Simulation summary

HSE06 hybrid DFT gives an Ar interstitial defect (Ar_i) in Al1 As4 In3 in No. 215 (ordered alloy) a shortest Ar–In separation, defect charge +2 of 2.82 angstrom and a shortest Ar–As separation, defect charge 0 of 2.85 angstrom.